ZrMn$_6$Ge$_6$ (P6/mmm), 120° spin structure; r2SCAN meta-GGA; magnetic moment 0.00 Bohr magnetons per atom
CaNaAuGeS$_4$ (C2), -3% biaxial strain parallel to (010); HSE06 hybrid DFT; effective mass of electrons 0.51 m_0
C$_4$H$_4$TlI$_3$N$_2$ (P$\bar{1}$), under an applied pressure of 2 GPa; rVV10; V/N 17.7 Å^3/atom
PbAg2GeO4 (I222), at 16 GPa; r2SCAN meta-GGA; effective mass of electrons 0.70 m_0
bromoform (CHBr$_3$) (P6$_3$); revM06; computed direct gap E$_g$,dir 6.901 eV
La$_3$RhZn$_3$Sn$_2$ (P$\bar{6}$2m); BLYP; electronic DOS in a window of about ±0.2 eV centered on the Fermi energy 0.393 states/eV per atom
TaIr$_5$ (C2/m); HSE06 hybrid DFT; V/N 14.5 Å^3/atom
Al7Sb5As2 (R3m), +1% biaxial strain in the (0001) plane; HSE06 hybrid DFT; computed band gap E$_g$ 1.08 eV
MnPt$_2$Al (Cmmm), (010) in-plane biaxial strain of +3%, no out-of-plane cell relaxation; WC (remark: not the ground state); magnetic moment 1.08 Bohr magnetons per atom
Fe$_3$Al$_2$Ga (P$\bar{3}$m1); DFT-LDA; elastic constant C$_{13}$ 102.2 GPa; elastic constant C$_{33}$ 420.3 GPa; elastic constant C$_{44}$ 97.47 GPa; maximum site-projected spin moment 0.710 μB; magnetocrystalline anisotropy energy (positive for an easy axis) 0.006 meV/atom; MAE density (easy axis if positive) 0.091 MJ/m³
Si$_2$GeO$_6$ (C222); r2SCAN meta-GGA (remark: doubtful); harmonic mean of the directional hole effective masses 2.998 m_0
Rb$_2$KAs (P6$_3$/mmc), +1% biaxial strain parallel to (0001); DFT (PBEsol); electronic DOS in a window of about ±0.2 eV centered on the Fermi energy 0.665 states/eV per atom; E(ε) − E(0) 0.709 meV/atom; average of the two in-plane principal stresses (tension taken as positive) 0.299 GPa
Sb$_2$Ga$_2$S$_5$Se (C2); HSE06 hybrid DFT (remark: doubtful); harmonic mean of the directional hole effective masses 0.920 m_0
SrY2S3 (Immm); HSE06 hybrid DFT; computed band gap E$_g$ 0.00 eV
GaB4AsSb4 (Cm), -1.2% biaxial strain in the (001) plane; DFT (PBEsol); electronic DOS in a window of about ±0.2 eV centered on the Fermi energy 0.075 states/eV per atom; E(ε) − E(0) 3.450 meV/atom; average of the two in-plane principal stresses (tension taken as positive) -2.310 GPa
Al1 Ga1 Re2 Si2 (I-4m2, no. 119); HSE06 hybrid DFT; V/N 13.4 Å^3/atom